compound  symmetry  case  theory  remark  result
zinc-blende BP  F-43m  Y on B's site, neutral, Y relaxed off the site, 1e20 defects/cm³  HSE06 (partly with r²SCAN force constants) + T-matrix and Boltzmann transport  the same calculation in r2SCAN missed its lab check; from a small supercell, whose images affect the defect strongly  average defect scattering rate of 1.5 THz phonons from mass contrast alone 0.24 ns⁻¹; average defect scattering rate of 2 THz phonons from mass contrast alone 0.89 ns⁻¹; average defect scattering rate of 3 THz phonons from mass contrast alone 7.1 ns⁻¹; average defect scattering rate of 4 THz phonons from mass contrast alone 55 ns⁻¹; average defect scattering rate of 6 THz phonons from mass contrast alone 210 ns⁻¹; average defect scattering rate of 8 THz phonons from mass contrast alone 82 ns⁻¹
Rh3 on θ-TaN(0001) terminated by a full NH layer in place of the next N  -  unreacted with the surface  GGA-PBEsol  the same calculation in r2SCAN+rVV10 missed its lab check; rests on an intact structure that is metastable against reacting with the surface; an idealized termination  energy of the heaped or upright form less the flat-lying form -0.83 eV
amorphous SiO2 with 4.1 OH per nm²  -  full inhibitor layer of aniline (bound by aniline + OH* → C6H6N* + H2O), 1.45 nm² cell, 3.4 molecules per nm²  rev-vdW-DF2//r²SCAN+rVV10  r2SCAN+rVV10 missed its lab check on layers' densities and losses; one patch of a glass that a learned potential made; the full layer is unfavourable at 200 °C and 100 Pa; the slab has a lower form; this layer may not form  reaction energy per molecule, averaged over the layer 0.18 eV; reaction energy for re-adsorption of the most weakly bound molecule 0.28 eV
reactant complex of the gas-phase protolysis WOCl4 + (CH3)2NNH2 → WO(CH3N(CH3)NH)Cl3 + HCl  -  singlet  ωB97X-D3(BJ)  -  r(W–Cl) of the scissile bond 2.31 angstrom; Mayer bond order of the reaction's scissile W–Cl bond 1.06; r(H–N) of the scissile bond 1.02 angstrom; Mayer bond order of the reaction's scissile H–N bond 0.96; W–N distance (bond formed in the reaction) 2.44 angstrom; W-N MBO (bond formed on reaction) 0.31
Ru(acac)(CO)2(ads) on Ru(10-11)  -  acac: acetylacetonate  RPBE//rev-vdW-DF2  the same calculation in rev-vdW-DF2 missed its lab check  ΔE_form (ref. Ru(s), CH4(g), H2O(g), H2(g)) 8.87 eV
Cu  Fm-3m  Al-S pair (Al on Cu's site and S on Cu's site), 108-site supercell  r²SCAN  -  distance between the aluminum and sulfur atoms in the most energetically favorable arrangement found 5.13 angstrom
α-silicon nitride  -  substitutional hydrogen impurity at the nitrogen site, on the 2a site with 3 Si neighbours at a mean 1.73 Å, with the pure elements as reservoirs  HSE  not checked against measurements  ΔHf (EF = E_VBM + Eg/2) 5.14 eV; stable charge state q at midgap EF 0.00 e; E_form at the VBM (q = +2) 1.86 eV; E_form at the VBM (q = 0) 5.14 eV; E_form at the VBM (q = -2) 13.56 eV; E_form at the VBM (q = -4) 25.06 eV
CCHCHC adsorbed on Ir(211)  -  -  RPBE//rev-vdW-DF2  the same calculation in rev-vdW-DF2 missed its lab check  formation energy referenced to gas-phase CH4 and H2 5.09 eV
merenskyite (palladium ditelluride)  -  r2SCAN structure  r²SCAN + Boltzmann transport with a constant mean free path  this method missed its lab check; without dispersion, so weakly bound layers or chains may lie too far apart  ordinary low-field Hall coefficient RH for B ∥ a at 295 K (negative for electrons) -4.39 ×10⁻¹⁰ m³/C; ordinary weak-field Hall coefficient at 295 K with the field along the c axis (negative for electron-like carriers) -4.77 ×10⁻¹⁰ m³/C; orientationally averaged weak-field ordinary Hall coefficient at 295 K -4.51 ×10⁻¹⁰ m³/C
formation of IrH(CO)2 and SiHCl2OC(CH3)(CHC(CH3)(O)) from Ir(acac)(CO)2 and SiH2Cl2 via gas-phase ligand exchange  -  acac: acetylacetonate  transition-state theory with Eckart tunneling on r²SCAN-D4//ωB97X-D3(BJ)  not checked against measurements  log₁₀[k∞(100 °C)/(cm³ molec⁻¹ s⁻¹)] -28.1; log₁₀[k∞(200 °C)/(cm³ molec⁻¹ s⁻¹)] -25.3; log₁₀[k∞(300 °C)/(cm³ molec⁻¹ s⁻¹)] -23.5; log₁₀[k∞(400 °C)/(cm³ molec⁻¹ s⁻¹)] -22.3
Cu grain-boundary diffusion in fcc Al along the Σ5 (210)[001] symmetric tilt boundary  -  -  r²SCAN  this method missed its lab check  Em of the substitutional Cu–Al vacancy pair along [001] 0.68 eV; Em of the substitutional Cu–Al vacancy pair along [1-20] 0.78 eV; copper interstitial or interstitialcy migration barrier in the [001] direction 0.88 eV; copper interstitial or interstitialcy migration barrier in the [1-20] direction 1.19 eV
W  Im-3m  interstitial Cl, most stable site, Cl next to 4 W  r²SCAN  -  Bader charge on Cl -1.05 e; QTAIM atomic basin volume of Cl 12.3 Å³
reaction AlH2(Me-amd)* → AlH(Me-amd)* + H* on Al/Rh-terminated RhAl(110)  -  Me-amd: N,N'-dimethylacetamidinate  harmonic transition-state theory on RPBE//rev-vdW-DF2  -  log10 of the backward rate constant in site⁻¹ s⁻¹ at 300 °C and unit coverages 12.6; log10 of the fraction of gas-phase collisions with the surface that lead to reaction at 300 °C 0.0
amorphous In-Ga-Zn oxide (In:Ga:Zn = 1:1:2)  -  O atom (bonded to 2 In and 1 Zn at 1.95 to 2.14 Å), defect-free, quenched sample 3  r²SCAN with semicore states  such values missed their lab check; a learned potential made the glass  C_Q(¹⁷O) 3.98 MHz
clean (100)-oriented TiN surface  -  reaction WCl5 → WCl4* + Cl* at a full inhibitor layer of aniline (bound by aniline → C6H6N* + ½ H2; 4.5 per nm²), less one molecule per cell,, 1.78 nm² cell  optB88-vdW//r²SCAN+rVV10  not checked against measurements  reaction energy from the separated reactants to the adsorbed products -3.90 eV
uncovered Mo(110) surface  -  reaction Ru(dmbd)(CO)3 → Ru(dmbd)(CO)2* + CO* (dissociative adsorption; dmbd = 2,3-dimethylbutadiene), 1.12 nm² cell  r²SCAN+rVV10  -  ZPE shift of the forward reaction barrier, from the adsorbed state -0.01 eV; zero-point correction to ETS, with the separated reactants as the zero of energy -0.05 eV; ZPE contribution to the adsorption energy of the precursor state before reaction -0.04 eV; ZPE(product) − ZPE(separated reactants) -0.05 eV
HfO2:Ba (3.12 cat%) in the monoclinic P21/c phase with compensating V_O on 1.56% of sites  -  clamped to the polar phase's (111) plane at +1% biaxial strain, in its own lowest orientation, one quasi-random Hf31BaO63 cell  r²SCAN+rVV10  -  ρ 10.495 g/cc; effective infrared-active mode frequency 335 cm⁻¹
non-crystalline Ga-Zn oxide of metal composition Ga:Zn = 1:1  -  O atom (neighbours Ga at 1.84 Å (which has 4 O), Zn at 1.90 Å (3 O), Zn at 1.93 Å (4 O); 2.9 Å from the defect) at an O vacancy (charge +1; the missing O was bonded to 1 Ga and 2 Zn; nearest metals Ga at 1.6 Å, Zn at 1.9 Å, Zn at 1.9 Å, Zn at 3.4 Å and Zn at 3.5 Å)  LAK on r²SCAN geometries  not checked against measurements; a learned potential made the glass; this form is never the stable one in HSE06  ¹⁷O isotropic hfcc -51.2 MHz; principal ¹⁷O hyperfine coupling constant of smallest magnitude -45.1 MHz; ¹⁷O hyperfine coupling Ayy (intermediate-magnitude principal value) -45.2 MHz; oxygen-17 principal hyperfine parameter A of largest magnitude -63.2 MHz
hydrogenated amorphous silicon nitride (a-SiN:H, 20 at.% H, Si44N62H26 supercell)  -  one Kr atom  r²SCAN+rVV10  not checked against measurements; the glass is a bond-switching model  gas permeation barrier, taken as the maximum insertion energy along the easiest path through the glass with respect to the free gas (median of 5 supercells) 4.23 eV; zero-point-corrected permeation barrier (maximum along the most favorable pathway through the glass, referenced to the isolated gas-phase species, median of 5 simulation cells) 4.25 eV; median Ea for diffusion (highest transition state on the easiest route through the glass vs. the most stable site, n = 5 cells) 3.50 eV; zero-point-corrected migration barrier (maximum along the most favorable pathway through the glass, referenced to the deepest site, median of 5 simulation cells) 3.50 eV
polar o-phase (Pca21) Hf0.5Zr0.5O2 (111) film with 6 layers of metal ions and vacuum on both sides  -  polar axis c, Hf and Zr in alternate planes, 1×2 cell, with 2 × (OH⁻ added on the positive face and H⁺ added on the negative face) per 91 Å² cell  r²SCAN+rVV10  not checked against measurements; sensitive to the arrangement of H; the k-mesh can miss a band edge  ionization potential E_vac − E_VBM at the positively polarized surface 6.58 eV; ionisation potential at the negatively polarised face 5.94 eV; electron affinity (positive polarization face) 2.52 eV; electron affinity χ of the negatively poled surface 1.88 eV; computed bandgap (counting any surface states) 4.06 eV
a free-standing (100) film of 7 cation layers cut from tetragonal (P42/nmc) HfO2  -  indexed on a 3.6 × 3.6 × 5.2 Å cell, bare  r²SCAN+rVV10  not checked against measurements  magnitude of the in-plane cation off-centering relative to the anions at the slab center 0.101 angstrom; magnitude of the relative cation–anion displacement along the surface normal in the middle of the slab 0.000 angstrom
Pd3As  I-4  r2SCAN structure  LAK + Boltzmann transport with a constant mean free path  not checked against measurements  transverse orbital magnetoresistance Δρ/ρ at Bλ = 100 T nm (averaged over three axes) 2.9 %; transverse orbital magnetoresistance Δρ/ρ at Bλ = 1000 T nm (averaged over three axes) 89 %; longitudinal orbital MR ratio [ρ(B) − ρ(0)]/ρ(0) at Bℓ = 100 T nm, three-axis mean 1.1 %; longitudinal orbital MR ratio [ρ(B) − ρ(0)]/ρ(0) at Bℓ = 1000 T nm, three-axis mean 26 %
gas-phase dissociation Si(O)Me → SiMe + O  -  -  PBE0-D3(BJ)//ωB97X-D3(BJ)  not checked against measurements  bond dissociation energy (BDE) at 0 K 6.00 eV
pentatitanium trisilicide  P63/mcm, No. 193  substitutional lithium impurity at the titanium site, the lowest of the inequivalent sites, rich limits set by the pure elements or spontaneous vacancies, ignoring other compounds  optB86b-vdW on r²SCAN geometries  not checked against measurements  Li impurity formation energy in the Ti-rich limit, referenced to bulk Li 1.46 eV; Li impurity formation energy in the Si-rich limit, referenced to bulk Li 0.22 eV